Computed values

## In4Ga2ScAlO12 (P1)
HSE06 results
remark: doubtful: it includes the strain energy of another functional's geometry
excess enthalpy over a mechanical mixture of P1 In2GaAlO6 and P1 In2GaScO6: 1.570 meV/atom